First-principles data

| Formula | Space group | System | Functional | Remark | Result |
|---|---|---|---|---|---|
| amorphous Al₂O₃ surface bearing 7.2 OH groups per nm² | - | reaction Mo(CO)6 → Mo(CO)5* + CO at a full inhibitor layer of isopropanol (bound by iPrOH + OH* → C3H7O* + H2O; 3.6 per nm²), in-plane cell area 1.11 nm², pressure of the gas 10 Pa | transition-state theory on rev-vdW-DF2//r2SCAN+rVV10 | not checked against measurements; a surface atom is drawn up, over an unknown barrier; from a constrained structure, not a true saddle; one patch of a glass that a learned potential made; the final products' energy is unknown; the slab has a lower form; with estimated vibrations | log10 of the net rate per site in s⁻¹, ignoring competing reactions (150 °C) -50.1; log10 of the net rate per site in s⁻¹, ignoring competing reactions (250 °C) -40.6; log10 of the net rate per site in s⁻¹, ignoring competing reactions (350 °C) -34.1 |
| amorphous SiO₂ surface bearing 4.1 OH groups per nm² | - | inhibitor layer of 1-hexyne (bound by BuCCH + H* → C6H11*), slab cell with a surface area of 1.45 nm² | rev-vdW-DF2//r2SCAN+rVV10 | r2SCAN+rVV10 missed its lab check on layers' densities and losses; one patch of a glass that a learned potential made; the slab has a lower form; this layer may not form | reaction energy per added molecule (from 0 to 0.7 per nm²) -1.84 eV; reaction energy per added molecule (from 0.7 to 1.4 per nm²) -1.37 eV; reaction energy per added molecule (from 1.4 to 2.1 per nm²) -1.74 eV; reaction energy per added molecule (from 2.1 to 2.8 per nm²) -1.62 eV; reaction energy per added molecule (from 2.8 to 3.4 per nm²) -1.44 eV; reaction energy per added molecule (from 3.4 to 4.1 per nm²) -0.99 eV |
| amorphous InGaZnO4 of low density (4.75 g/cm³) | - | O atom (bonded to 3 Ga at 1.85 to 1.94 Å), defect-free, quenched sample 1 | r2SCAN with semicore states | such values missed their lab check; a learned potential made the glass | quadrupole coupling C_Q of ¹⁷O 4.10 MHz |
| L10 PtCd | - | - | RPBE + Boltzmann transport | the same calculation in r2SCAN missed its lab check | electron mean free path at 295 K, as ρλ over the phonon-limited resistivity (along a) 23.9 nm; electron mean free path at 295 K, as ρλ over the phonon-limited resistivity (along c) 30.2 nm; current-weighted electron mean free path at 295 K (along a) 26.6 nm; current-weighted electron mean free path at 295 K (along c) 31.5 nm |
| ScSi | Cmcm | Si on Sc's site paired with one Sc vacancy | r2SCAN + transition-state theory with r2SCAN vibrations | this method missed its lab check on diffusion in compounds; its lowest form is 2 × Sc vacancy plus Si interstitial; a lower path may exist | log10 of the defect's own diffusion coefficient in cm²/s at 300 °C (along a) -17.9 |
| amorphous HfO₂ bearing 6.7 OH groups per square nanometer | - | surface O atom (bonded to 2 H and Hf; donating an H bond to Cl, donating an H bond to O; 1.2 Å below the adsorbate-free surface's top heavy atom) beside intact adsorbed BCl3, 0.84 nm⁻² coverage | r2SCAN on r2SCAN+rVV10 geometries | one small patch, and a learned potential made the glass; a bond of the surface opens | Bader charge of O (ground state) -1.41 e; Bader charge of O (with the core hole, counting its charge) -0.87 e |
| amorphous 1:3:6 indium-gallium-zinc oxide | - | O atom (bonded to 2 Ga and 1 Zn; 3.08 Å from the defect) at an O vacancy holding one H (charge -1; as H on metal; the missing O was bonded to 1 In, 2 Ga and 1 Zn; nearest metals Ga at 1.7 Å, Ga at 1.7 Å, Zn at 1.9 Å, In at 2.6 Å and Ga at 3.2 Å) | r2SCAN | such values missed their lab check; a learned potential made the glass; metals trap two of the electrons, and in HSE06 such forms are almost never as stable as charge +1 | quadrupole coupling C_Q of ¹⁷O 4.07 MHz; field-gradient asymmetry η 0.64 |
| Si(111):H with one H on every top-layer Si atom, after uptake of 3.5 HF per nm² | - | A = 1.15 nm² per surface cell | r2SCAN+rVV10 | a rebuilt layer, which a real surface needn't reach; this method missed its lab check on level shifts | shift of the vacuum level from the unmodified surface (against the potential deep in the slab) 0.48 eV |